CuAu-ordered AlGaN2 (P-4m2) / DFT-HSE06 (remark: doubtful: it includes the strain energy of another functional's geometry) / energy of mixing from AlN and GaN in the F-43m structure 0.970 meV/atom